First-principles data

compound  symmetry  case  functional  remark  result
CaZn4Si3  P4/mmm  -  DFT (r2SCAN)  -  formation energy -0.17 eV per atom
Mg2HfZrN4  P2/m  +2.4% biaxial strain in the (010) plane  DSH  -  theoretical smallest direct gap 2.207 eV
Ni2AuAg  Fm-3m  -  DFT (LDA)  -  elastic constant C12 193.1 GPa; elastic constant C44 116.5 GPa; largest spin moment on one atom 0.109 μB; Poisson's ratio (Hill average) 0.391
K6OTe2  Fm-3m  -  r2SCAN+D3(BJ)-ATM  -  highest zone-centre vibration of the computed cell 343.1 cm⁻¹
GaAl5SbAs5  P3m1  ε_biax = -4.5% in the (0001) plane  GFN1-xTB (tight binding)  without LO-TO splitting  highest zone-center phonon frequency 437 cm⁻¹
V2In  I4/mmm  -  DFT (r2SCAN)  -  resistivity from phonons at 300 K (in the basal plane) 11.75 μΩ cm; resistivity from phonons at 300 K (along c) 77.55 μΩ cm; electron-phonon coupling constant λ 0.270; electrons' mean free path at 300 K 7.525 nm
Cd5Se3Te2  Imm2  +1.6% biaxial strain in the (010) plane  hybrid DFT (HSE06)  -  lowest optical phonon at the zone centre (negative if imaginary) 32.29 cm⁻¹
SrAg2S2  P-3m1  -  PET-MAD-S 1.6 (machine-learned potential)  -  bulk modulus 56 GPa
NbMo2W  P4/mmm  -  DFT (r2SCAN)  -  theoretical band gap 0.00 eV
beta-Cu2HgI4  I-42m  +3% uniaxial strain along [001], other dimensions held  DFT (r2SCAN)  -  lowest optical phonon at the zone centre (negative if imaginary) 36.43 cm⁻¹
Hg8S3SeTe4  P3m1  -  DFT-PBEsol  -  shear modulus (Hill average) 12.57 GPa; Young's modulus (Hill average) 34.63 GPa; elastic constant C11 63.52 GPa; elastic constant C12 40.37 GPa; elastic constant C13 33.52 GPa; elastic constant C33 80.93 GPa
NbW2RuN4  P3m1  -  DFT-PBEsol  -  formation energy -0.42 eV per atom